1. the Σ83 (735)[11-2] symmetric tilt grain boundary in rock-salt MgO: r2SCAN minimum Mg-Mg separation 2.68 Å, shortest Mg-O distance 1.94 Å, minimum O-O separation 2.53 Å